DFT results

r²SCAN predicts that the H–vacancy complex (Hᵢ–Vac_W) in 2H-WS₂ (2H polytype, at the measured lattice, charge -1, Cs symmetry, local vibrational mode: the 2nd highest of 3, a bend or wag of H across its bond to S) (remark: the ground state's spin is unsure) has a wave number within the harmonic approximation of 711 cm⁻¹, a harmonic vibrational frequency of the deuterated defect (H → D) of 514 cm⁻¹ and a harmonic frequency with ³⁴S substituted for ³²S at a site 1.35 Å from the defect's H of 710 cm⁻¹.